Computed values

- HfTa5Mo4 in P4/mmm, (110) surface, 6.8 Å film: PBEsol density of states within about 0.2 eV of the Fermi energy 1.023 states/eV per atom
- Pt8Sn in I4/mmm, (001) surface, 7.9 Å film: PBEsol density of states within about 0.2 eV of the Fermi energy 1.023 states/eV per atom
- InPd, (001)-oriented film, about 10 Å thick, with Cd for the outermost In: PBEsol density of states within about 0.2 eV of the Fermi energy 0.369 states/eV per atom
- Ta3W2Mo in P3m1, (11-20) surface, 6.8 Å film: r²SCAN+SOC (remark: doubtful) density of states within about 0.2 eV of the Fermi energy 0.934 states/eV per atom
- Ni₂YSb₂ in P4/nmm, No. 129: OFR2 density of states within about 0.2 eV of the Fermi energy 0.422 states/eV per atom
- (100)-oriented Al₄Ni₂PtIr surface in I4mm, No. 107, 10.1 Å film: LDA density of states within about 0.2 eV of the Fermi energy 0.401 states/eV per atom
- AgIn3 in P-6m2, (11-20) surface, 6.5 Å film: r2SCAN (remark: doubtful) density of states within about 0.2 eV of the Fermi energy 0.348 states/eV per atom
- (11-20)-oriented PdPt surface in P-6m2, No. 187, 4.1 Å film: PBEsol (remark: doubtful) density of states within about 0.2 eV of the Fermi energy 2.400 states/eV per atom
- Pd4Cu5 in Immm, (001) surface, 10.6 Å film: HISS density of states within about 0.2 eV of the Fermi energy 0.234 states/eV per atom
- (11-20)-oriented In₄PAs₃ surface in R-3m, No. 166, 4.0 Å film: PBEsol density of states within about 0.2 eV of the Fermi energy 0.386 states/eV per atom
- (11-20)-oriented PdVS₂ surface in P-6m2, No. 187, 4.6 Å film: r²SCAN+SOC density of states within about 0.2 eV of the Fermi energy 0.780 states/eV per atom
- (101)-oriented In₂Ni₄Sr surface in I4/mcm, No. 140, 8.3 Å film: HSE06 density of states within about 0.2 eV of the Fermi energy 0.444 states/eV per atom
- (100)-oriented ScGeSe surface in P4/nmm, No. 129, 5.5 Å film: r2SCAN (remark: doubtful) density of states within about 0.2 eV of the Fermi energy 0.359 states/eV per atom
- RuTa₄ in I4/m, No. 87: r²SCAN+D3(BJ)-ATM density of states within about 0.2 eV of the Fermi energy 0.587 states/eV per atom
- LaYAsSb in R3m, (11-20) surface, 8.6 Å film: AM05 density of states within about 0.2 eV of the Fermi energy 0.204 states/eV per atom
- ZrNiSi in P4/nmm, (001) surface, 6.3 Å film: r2SCAN density of states within about 0.2 eV of the Fermi energy 0.457 states/eV per atom